DFT results

crystal & symmetry & system & method & remark & formation energy E$_f$ [eV] \\
\hline
Sc$_3$InGa$_2$N$_6$ & Cm & neutral In$_{\mathrm{Sc}}$ (site 2 of 3), 24-atom supercell, elemental reference states & rev-vdW-DF2 & doubtful: it includes the strain energy of another functional's geometry & 4.9 \\
Mg$_2$Pb & P$\bar{3}$m1 & neutral Mg$_{\mathrm{i}}$, in the magnesium-rich limit, using a cell of 27 atoms & r²SCAN & doubtful & 1.0 \\
HfSnS$_2$Se$_2$ & P2/m & neutral Sn$_{\mathrm{i}}$, 24-atom supercell, elemental reference states & PET-MAD-S 1.6+D3(BJ) (machine-learned potential) & - & 0.6 \\
Sc$_2$Ga$_2$SiO$_8$ & C2/m & neutral Ga$_{\mathrm{Sc}}$, 39-atom supercell, elemental reference states & PBEsol & - & 3.8 \\
SnSiC2 & P-4m2 & neutral Sn-on-Si antisite, 32-atom cell, from the pure elements & PET-OMat-S (machine-learned potential) & - & 1.9 \\
InGaAl2O6 & R3 & neutral Al-on-Ga antisite, 40-atom cell, from the pure elements & rev-vdW-DF2 & doubtful: it includes the strain energy of another functional's geometry & -3.3 \\
fluorite CdF2 & Fm-3m & neutral Cd vacancy, 24-atom cell, F-rich & SevenNet-0 (machine-learned potential) & - & 0.6 \\
Sc$_3$In$_2$N$_5$ & R$\bar{3}$m & neutral Sc$_{\mathrm{In}}$, 30-atom supercell, elemental reference states & r²SCAN & doubtful: it includes the strain energy of another functional's geometry & -4.5 \\
Al7P6As & Cm & neutral Al vacancy (site 3 of 7), 42-atom cell, from the pure elements & MACE-MPA-0 (machine-learned potential) & - & 3.6 \\
cubic perovskite BaSnO$_3$ & - & neutral V$_{\mathrm{Sn}}$, 40-atom supercell, elemental reference states & PBE+D3 & doubtful: it includes the strain energy of another functional's geometry & 10.1 \\
HfZrN$_2$ & P$\bar{6}$m2 & neutral V$_{\mathrm{Hf}}$, 36-atom supercell, elemental reference states & r²SCAN & - & 3.9 \\
4H-ZnS & P6$_3$mc & neutral V$_{\mathrm{Zn}}$ (site 1 of 2), 32-atom supercell at -1.5% equibiaxial strain parallel to (0001), Zn-rich growth conditions & MACE-MPA-0 (machine-learned potential) & - & 3.4 \\
HfPtS$_2$Se$_2$ & Pm & neutral S$_{\mathrm{Se}}$ (next to 1 Hf and 2 Pt), 24-atom supercell, elemental reference states & SevenNet-0 (machine-learned potential) & doubtful: it includes the strain energy of another functional's geometry & -0.1 \\
L12 Ag3Au & Pm-3m & neutral Ag vacancy, 32-atom cell, Au-rich & PBE & doubtful & 0.7 \\
SiO$_2$ & P6$_3$22 & neutral O$_{\mathrm{i}}$, in the oxygen-rich limit, using a cell of 36 atoms & MACE-MPA-0 (machine-learned potential) & - & 2.5 \\
Sc$_4$S$_3$Se$_3$ & - & neutral Se$_{\mathrm{S}}$ (6-fold site) in a sheet, 20-atom supercell, elemental reference states & PBE & - & 0.3 \\
Sn$_2$S$_3$Se & P$\bar{1}$ & neutral Se$_{\mathrm{i}}$, 24-atom supercell, elemental reference states & PET-OMat-S+D3(BJ) (machine-learned potential) & - & 1.6 \\
Ga$_2$AlAs$_3$ & Imm2 & neutral Ga$_{\mathrm{Al}}$, 30-atom supercell, elemental reference states & PBEsol & - & 0.2 \\
Sn$_3$PtSe$_8$ & P2/m & neutral V$_{\mathrm{Se}}$ (site 3 of 4), 24-atom supercell, elemental reference states & r²SCAN+D3(BJ) & - & 1.7 \\
SnSiO4 & Cmmm & neutral Sn vacancy, under +1% of biaxial strain in the (001) plane ({001} on the underlying tetragonal axes), 24-atom cell, from the pure elements & RPBE & doubtful: it includes the strain energy of another functional's geometry & 7.2 \\
Bi$_2$Pd & I4/mmm & neutral V$_{\mathrm{Bi}}$, in the palladium-rich limit, using a cell of 27 atoms & r²SCAN+D3(BJ) & - & 0.2 \\
CuPt & P4/mmm & neutral H$_{\mathrm{i}}$, in the platinum-rich limit, using a cell of 24 atoms & PET-MAD-S 1.6 (machine-learned potential) & - & 0.5 \\
AlBN$_2$ & Cm & neutral V$_{\mathrm{B}}$ (site 2 of 2), -0.5% biaxial strain in the (001) plane of the ordered structure, 32-atom supercell, referenced to the pure elements & SevenNet-l3i5 (machine-learned potential) & - & 6.7 \\
HfTaSi2 & R-3m & neutral Ta-on-Hf antisite, 28-atom cell, from the pure elements & PBEsol & - & 1.2 \\